DFT results

compound  symmetry  case  functional  result
CdI2-type hafnium(IV) selenide  -  point defect Ru(Hf), x_Ru = 11.1%  PBEsol+DMFT  maximum dynamically screened moment of a d shell in the paramagnetic state 1.333 Bohr magnetons; highest instantaneous on-site magnetic moment of the d electrons 1.897 Bohr magnetons
orthorhombic CaCu2O3  Pmmn, no. 59  point defect H(O) (4-fold site), x_H = 16.7%  PBEsol+DMFT  maximum dynamically screened moment of a d shell in the paramagnetic state 0.639 Bohr magnetons; highest instantaneous on-site magnetic moment of the d electrons 0.930 Bohr magnetons
triclinic NiTeO4  P-1, no. 2  neutral point defect Te(Ni), supercell of 36 atoms  PBEsol+DMFT  maximum dynamically screened moment of a d shell in the paramagnetic state 1.854 Bohr magnetons; highest instantaneous on-site magnetic moment of the d electrons 1.901 Bohr magnetons
cubic PdAsS  P213, no. 198  -  PBEsol+DMFT  maximum dynamically screened moment of a d shell in the paramagnetic state 0.040 Bohr magnetons; highest instantaneous on-site magnetic moment of the d electrons 0.882 Bohr magnetons; mass enhancement factor 1.051